First-principles data

r2SCAN+rVV10 gives a gain peak (mostly the O-H stretch of weakly hydrogen-bonded OH bonded to three In) in the infrared difference spectrum (after less before, reacting groups only, field normal to the surface, 20 cm-1 line width) of the step O-H* + HfCl4 → O-HfCl3* + HCl on (111)-oriented bixbyite In₂O₃ with a hydroxylated surface (bridging OH: 3.4 nm⁻²) (cell area 1.8 nm²) (remark: such values missed their lab check in r2SCAN+rVV10; the product may have lower forms) a harmonic vibrational wavenumber ν̃ of 3647 1/cm.
DD-PBE0 on HSE06 geometries gives a nearest-neighbor Mg_Zn–W_In pair in InGaZnO₄ (indium gallium zinc oxide) (#10) (Ga and Zn ordered in rows, charge +1, spin 1, on the In site with 6 O at a mean 2.19 Å, about C1 symmetry, nucleus: O with 1 W at 2.02 Å, 1 Mg at 2.05 Å and 2 In at 2.20 to 2.26 Å, 2.02 Å from the atom with the most spin) (remark: sensitive to the k-mesh) a ¹⁷O isotropic hyperfine coupling constant of -1.41 MHz, an anisotropic ¹⁷O hyperfine coupling constant b (A∥ = a + 2b) of -2.92 MHz, an e²qQ/h for ¹⁷O of 1.77 MHz and a site spin magnetisation (Voronoi-cell integration) of 0.050 electrons.
HSE06 on r2SCAN+rVV10 geometries gives tetragonal (P42/nmc) ZrO2 with Tb on 18.8% of the cation sites and compensating vacancies on 4.69% of the O sites (stress-free, one quasi-random Zr26Tb6O61 cell) (remark: the same calculation in r2SCAN+rVV10 missed its lab check; the polar phase is strongly distorted; a more distorted form of the stress-free polar phase is lower; nearer to cubic than to tetragonal) a ΔE relative to the polar Pca2_1 phase of -65.2 meV per formula unit.
harmonic transition-state theory on RPBE//rev-vdW-DF2 gives the Langmuir–Hinshelwood step cyclo[C(O)CCH₂CHCHCHCHCH](a) + O(a) → cyclo[C(O)CCH₂CHCHCCHCH](a) + OH(a) over Rh(100) (remark: a lower path, on which other bonds change too, may exist) a log10 of the forward rate constant in s⁻¹ at 200 °C, per site at unit coverages of -0.1, a log10 of the forward rate constant in s⁻¹ at 300 °C, per site at unit coverages of 2.1, a log10 of the forward rate constant in s⁻¹ at 400 °C, per site at unit coverages of 3.7 and a 300 °C reverse rate constant per site at unit coverages, log10(k/s⁻¹) of 0.0.
HSE06 gives Cu on Al's site in InAl3As4 (P-43m) (an ordered alloy) (remark: this method missed its lab check) a highest stable charge state of 0.00 e and a lower limit of the stable charge states of -2 e.
r2SCAN+rVV10 on rescaled r2SCAN geometries gives C trapped at a vacancy in Hf (P63/mmc) (vacancies in equilibrium, under 1 bar each of CH4 and H2, if no compound forms) (remark: not checked against measurements; a site further from the vacancy may bind it more; beyond the dilute limit, so only a formal value) a base-10 logarithm of the solid solubility of carbon at 800 °C in atoms per matrix atom of -0.3.
HSE06 predicts that a nearest-neighbor S_Si–Nᵢ pair in Si (charge 0, spin 1/2, about Cs symmetry, nucleus: Si with 1 S at 2.30 Å and 3 Si at 2.34 to 2.35 Å, 3.9 Å from the atom with the most spin) (remark: the cell is far too small for this state; the isotropic part lacks core polarization) has a ²⁹Si isotropic hyperfine coupling constant of -21.1 MHz and a ²⁹Si dipolar hyperfine coupling T (A∥ = a_iso + 2T) of -6.75 MHz.
PW6B95-D3(BJ)//ωB97X-D3(BJ) predicts that the complex formed between Ga(C₂H₅)₃ and CH₃ prior to the gas-phase abstraction yielding Ga(C₂H₄)(C₂H₅)₂ and CH₄ (S = 1/2) (remark: not checked against measurements) has an enthalpy change from the free reactants at 298 K of -22.4 kJ mol⁻¹.
harmonic transition-state theory on rev-vdW-DF2 predicts that the reaction Al(N(CH3)2)3* + Ni(tmeda)Cl2* → Al(N(CH3)2)3Cl* + Ni(tmeda)Cl* on Al-terminated Ni2Al3(10-11) (tmeda: tetramethylethylenediamine) (remark: this method missed its lab check on barriers; only an estimate, as no saddle converged) has a log10 of the forward rate constant in s⁻¹ at 200 °C, per site at unit coverages of -35.4, a log10 of the forward rate constant in s⁻¹ at 300 °C, per site at unit coverages of -27.3, a log10 of the forward rate constant in s⁻¹ at 400 °C, per site at unit coverages of -21.5 and a 300 °C reverse rate constant per site at unit coverages, log10(k/s⁻¹) of -26.7.
HSE06 gives interstitial hydrogen near the SiO₂/Si(001) heterointerface (within amorphous SiO₂, 0.4 Å off interface 1, attached to 1 O in charge state q = +1, to 1 Si in charge state q = -1) (remark: one site in one model; its rebonding leaves an atom further out short of a bond) a spin-only total magnetic moment of the supercell, charge state 0 of 1 μB, a length of the shortest bond formed by the H atom, with Si, charge state 0 of 1.482 angstrom, an IAO atomic charge of H for the defect in charge state 0 of -0.16 e and a largest atomic Hirshfeld spin population, on Si, charge state 0 of 0.49 μB.
r2SCAN+rVV10//rev-vdW-DF2 predicts that P(CH₃)₂* → PCH₃* + CH₃* on the Al/Cu-terminated η2-CuAl(001) surface, indexed with b < c < a (remark: not checked against measurements) has a reaction energy for separately adsorbed reactants and products of -0.11 eV.
optB88-vdW//rev-vdW-DF2 predicts that Cu(dmap)2 adsorbed on Al-terminated θ-CuAl2(001) precovered with 15.9 Al per nm² (1.83 nm² cell, dmap: 1-dimethylamino-2-propoxide) (remark: the same calculation in rev-vdW-DF2 missed its lab check on clean surfaces; an adsorbed state may be short-lived; a bond is so stretched that an adsorbate may be little more than its pieces; the clean surface was searched harder than the layer; it binds differently on the clean surface) has an adsorption energy penalty vs. the clean surface (positive = weaker binding) of 0.41 eV.